At the DFT-r2SCAN level, interstitial Hf in amorphous Ti₃₇Al₂₇C₃₆ (relaxed from the largest voids, mean over sites) (remark: a learned potential made the glass) shows a magnetic moment on Hf at the transition state for the lowest-energy-barrier hop of 0.0 Bohr magnetons and a minimum Hf–neighbour separation at the saddle point of the most facile hop of 2.19 angstrom.